Within HSE06 on r²SCAN geometries, a Ga atom (bonded to 5 O; to 4 O without the defect; 3.52 Å from the defect) at an O vacancy holding two H (charge 0; as two H on metals; the missing O was bonded to 2 In and 2 Zn; nearest metals Zn at 1.8 Å, Zn at 2.0 Å, In at 2.2 Å, Ga at 3.4 Å and Ga at 3.5 Å) in amorphous InGaZnO$_4$ cooled from the melt at 270 K/ps (remark: such values missed their lab check; a learned potential made the glass; includes a lasting rearrangement of the glass; the sign means little, as η is near 1) is found to have a ⁷¹Ga C_Q of -14.4 MHz.

F on O's site in amorphous In-Ga-Zn oxide (In:Ga:Zn = 3:1:2) (at an O site originally bonded to Zn at 1.94 Å, Ga at 1.95 Å, Zn at 2.06 Å, In at 2.24 Å, Fermi level at the conduction band minimum, against ½F2 and ½O2) was studied in DD-PBE0 (remark: a learned potential made the glass; not checked against measurements; one site in one model; may include the glass's own relaxation), where its energy required to form the defect in charge state +1 equals -0.27 eV.

the reaction SiOH* → OH* + Si* on Si-terminated hexagonal MoSi2(10-11) was studied in rev-vdW-DF2, where its d(O–Si) at the transition state for the bond being cleaved equals 2.01 Å, its absolute value of the transition-state imaginary frequency, frozen slab equals 89 cm^-1, its net atomic Bader charges summed over the adsorbate in the transition state equals -0.49 e and its ZPVE correction to the forward barrier height equals -0.01 eV.

polar orthorhombic (Pca21) ZrO2 with Y on 6.25% of the cation sites and compensating vacancies on 1.56% of the O sites ((111) film at 0% biaxial strain, one quasi-random Zr30Y2O63 cell, uniform polarization reversal with oxygen crossing the cation planes, through Pbcm) was studied in r2SCAN meta-GGA (remark: not checked against measurements), where its ferroelectric switching energy barrier equals 145.5 meV per formula unit, its energy offset of the reversed-polarization state from the starting state, without dopant migration equals 2.6 meV per formula unit and its half the switched polarization along c equals 67.8 μC cm⁻².

Within B2GP-PLYP-D3(BJ)//ωB97X-D3(BJ), the gas-phase dissociation Ir(SiH3)(CO) → Ir(CO) + SiH3 (remark: not checked against measurements; includes a large, rough spin-orbit shift) is found to have a dissociation energy at 0 K of 3.02 eV.

Within rev-vdW-DF2//r²SCAN+rVV10, the reaction CH3* → CH3(g) (desorption of a radical) at a surface Ga atom on otherwise H-covered GaN(0001) (H on three top atoms in four, a neighbouring Ga bears H, 1.05 nm² cell) (remark: not checked against measurements) is found to have an E$_{desorption}$ of 3.34 eV.

the aqueous conversion of [Pb(NH2OH)(H2O)5]²⁺ (pentagonal pyramidal, singlet, ligand bound by 1 O on N, protonated at amine N) to [Pb(NH2OH)(H2O)4]²⁺ (square pyramidal, singlet, ligand bound by 1 O on N, protonated at amine N) (balanced by liquid water; ligand, in any protonation state: hydroxylamine) was studied in ωB97M-V/SMD//B3LYP-D4 with 12 explicit outer waters and a learned potential's vibrations (remark: not checked against measurements; unsure by about 10 kJ/mol), where its standard-state Gibbs free energy change (25 °C) equals 2.0 kJ/mol.

the CH$_2$NH–ScSi(010) adsorption system (scandium/silicon surface termination, Miller indices in the c < a < b setting) was studied in optB88-vdW//rev-vdW-DF2 (remark: the same calculation in rev-vdW-DF2 missed its lab check), where its E$_{ads}$ (negative if bound) equals -1.80 eV and its E$_{form}$ (ref. CH$_4$(g), NH$_3$(g), H$_2$(g)) equals 0.54 eV.

gaseous Ni(CO)2(NMe3) (name: dicarbonyl(trimethylamine)nickel) was studied in ωB97X-D3(BJ), where its distance from central Ni to ligand C equals 1.767 Å, its nickel–nitrogen distance equals 2.069 Å, its angle subtended at Ni by two C atoms equals 121 degrees, its narrowest C–Ni–N angle equals 119 degrees and its largest carbon–nickel–nitrogen bond angle equals 120 degrees.

Within r2SCAN meta-GGA, wurtzite Al$_{0.75}$Sc$_{0.25}$N with Hf on 4.17% of the cation sites and C on 4.17% of the anion sites (stress-free, one quasi-random Al34Sc12Hf2C2N46 cell) is found to have a κ$_⊥$ (static, perpendicular to c, fixed strain) of 9.39 and a static dielectric constant along c at fixed strain of 13.64.

the reaction Rh(acac)(CO)2* + H* → Rh(CO)2* + Hacac* on Rh(111) precovered with 10.2 H per nm² (1.57 nm² cell, Hacac: acetylacetone (enol), acac: acetylacetonate) was studied in harmonic transition-state theory on r²SCAN+rVV10//rev-vdW-DF2 (remark: the same calculation in rev-vdW-DF2 missed its lab check on clean surfaces' barriers; the barrier may be too low, as DFT didn't follow the whole path; DFT didn't follow the whole path; the slab's lower magnetic state isn't used; may be too fast, as any rise to the separated fragments isn't counted), where its log10 of the forward reaction rate per site in s⁻¹ at unit coverages and 200 °C equals -6.7, its log10 of the forward reaction rate per site in s⁻¹ at unit coverages and 300 °C equals -3.3 and its log10 of the forward reaction rate per site in s⁻¹ at unit coverages and 400 °C equals -0.8.

Fe incorporated on the Cd sublattice in wurtzite CdSe was studied in DD-RSH-CAM (remark: this method missed its lab check on levels), where its E$_{ZPL}$ (electron capture, initial charge +1) equals 1.54 eV, its lattice reorganization energy λ (e⁻ capture, initial q = +1) equals 0.32 eV, its mean phonon energy of the q → q − 1 electron-capture transition with q = +1 equals 23 meV, its lower limit of the Huang-Rhys parameter for electron capture at q = +1 equals 13.9, its configuration-coordinate crossing-point barrier for electron capture by the +1 charge state equals 1.15 eV and its emission peak energy for radiative electron capture in charge state +1 equals 1.22 eV.

Within PBEsol (partly with r²SCAN force constants) + T-matrix and Boltzmann transport, Li in an interstitial position in cubic BAs (charge +1, no free-carrier scattering) (remark: the same calculation in r2SCAN missed its lab check on dopants that give free carriers) is found to have a κ$_L$ at room temperature with 1 × 10¹⁷ defects/cm³ of 1250 W/(m·K), a lattice thermal conductivity κ$_L$ (300 K, 1e18 defects/cm³) of 1180 W/(m·K), a κ$_L$ at room temperature with 1 × 10¹⁹ defects/cm³ of 813 W/(m·K), a κ$_L$ at room temperature with 1 × 10²⁰ defects/cm³ of 307 W/(m·K) and a κ$_L$ at room temperature with 1 × 10²¹ defects/cm³ of 116 W/(m·K).

Within r²SCAN+rVV10//rev-vdW-DF2, the surface reaction Ta(CH$_3$O)(NH)* → Ta(CH$_3$O)* + NH* on the N termination of ε-phase TaN(10-11) (remark: this method puts whole depositions too far uphill) is found to have a ΔE$_{rxn}$ (species adsorbed separately) of 0.28 eV.

Within ωB97M-V/SMD//B3LYP-D4, the aqueous cleavage of the Si-F bond of Si(OSiH3)3-F (a cluster model of fluorinated SiO2) by OH⁻ (3 further explicit waters, etchant at 1 mol/L, associative path) (remark: this method missed its lab check; no saddle was found, so a constrained structure stands in for it) is found to have a ΔG‡(TS1) vs. separated reactants (Si–O formation, 25 °C) of 42.8 kJ/mol.

HfCl4 adsorbed on a full inhibitor layer of acetylacetone (enol) (bound by Hacac → C5H7O2* + ½ H2; 3.4 per nm²), less one molecule per cell, on bare TiN(100) (1.78 nm² cell) was studied in optB88-vdW//r²SCAN+rVV10 (remark: not checked against measurements; it binds more strongly between the inhibitors), where its adsorption energy of the intact molecule, negative when bound equals -0.48 eV.

interstitial O at the coincidence interface of RuAl(110) with Si-terminated 3C-SiC(111) (one solute atom per 1.64 nm², matched at 13:20 surface cells, rotated by 16.1°, SiC strained by 0.8% and -1.3%) was studied in DFT (PBEsol) (remark: the same calculation in r2SCAN missed its lab check; an idealized interface, with no sites tried inside the SiC; includes a transfer of charge that parted faces wouldn't have), where its Δ(2γ_int) per solute atom in the Rice-Wang model, solute on the SiC fracture surface (negative = embrittling) equals -0.96 eV.

The etch step (*Si)2(*SiH)Si(OH) + H2O(g) → (*Si)2Si(OH)2 + *SiH2 (H2O breaking the Si-Si dimer bond) on Si(100)-(2×1), with one H on each dimer atom (1.18 nm² cell) was studied in r²SCAN+rVV10, where its silicon-oxygen distance in the transition-state geometry, for the bond that forms equals 1.92 Å, its silicon-hydrogen distance in the transition-state geometry, for the bond that forms equals 2.28 Å, its O-H separation at the saddle point (bond broken in the reaction) equals 1.00 Å, its Si-Si distance at the transition state, a bond that the reaction breaks equals 3.10 Å and its lower bound on the imaginary-mode wavenumber of the transition state equals 229 cm^-1.

Within rev-vdW-DF2, H–O bond cleavage in adsorbed OH, leaving H* and O*, on Al$_3$Sc(111) with mixed Al/Sc termination (remark: not checked against measurements) is found to have a ΔE$_{rxn}$ (species adsorbed separately) of -1.12 eV.

Within r²SCAN+rVV10, perovskite-type SrHfO$_3$ co-doped on the Hf sublattice with 1 Al and 1 Ta per 8 formula units (lowest arrangement found, stress-free, space group P-1) (remark: not checked against measurements) is found to have a mean bond distance around Sr of 2.714 Å, a smallest nearest-neighbor distance around Sr of 2.491 Å, an effective number of nearest neighbors around Sr of 9.2, a max. Sr displacement from ideal site of 0.17 Å, a mean bond distance around Hf of 2.068 Å and a smallest nearest-neighbor distance around Hf of 2.046 Å.

rock salt GaN with Zn on 8.33% of the cation sites and Ti on 8.33% of the cation sites (stress-free, one quasi-random Ga40Zn4Ti4N48 cell) was studied in r²SCAN+rVV10 (remark: this method missed its lab check), where its energy relative to the wurtzite phase equals 715.4 meV per formula unit.

a Si dangling bond with mixed back-bonding (two O, one Si) near SiO$_2$-covered Si(001), model 2 (0.9 Å into the amorphous SiO2 from interface 1, total charge +1, reaction: Si-H + H in a bond of the channel → bare Si + H2) was studied in r²SCAN + transition-state theory with a kT/h prefactor (remark: one path at one site in one model; the bonds that change differ from those named; the same calculation in HSE06 missed its lab check), where its log10 of the zero-point-energy-corrected forward reaction frequency in Hz (s⁻¹) at 125 °C equals -2.8 and its log10 of the zero-point-energy-corrected forward reaction frequency in Hz (s⁻¹) at 400 °C equals 3.8.

A C atom (bonded to 3 H and O; one of 3 alike) of intact adsorbed SiPh(OMe)3 on hydroxylated monoclinic HfO$_2$(-111) surface (2.3 terminal OH/nm², 2.3 bridging OH/nm²) (coverage 0.76 per nm²) was studied in PBEsol ΔSCF on r²SCAN+rVV10 geometries (remark: its lab check passed, but had no case like this), where its E$_B$(C 1s) (adsorbate-free surface E$_{vac}$ = 0, calibrated to one experimental line) equals 291.09 eV.

Within transition-state theory on ωB97M-V//r²SCAN+rVV10, the reaction Mo(CO)6 → Mo(CO)5* + CO at a full inhibitor layer of hexanethiol (bound by HexSH + OH* → C6H13S* + H2O; 4.5 per nm²), less one molecule per cell, on amorphous Al$_2$O$_3$ film surface with an areal OH density of 7.2/nm² (1.11 nm² cell, gas at 10 Pa) (remark: not checked against measurements; from a constrained structure, not a true saddle; one patch of a glass that a learned potential made; the slab has a lower form; with estimated vibrations) is found to have a log10 of the rate constant from the adsorbed state in s⁻¹ at 250 °C of -13.0.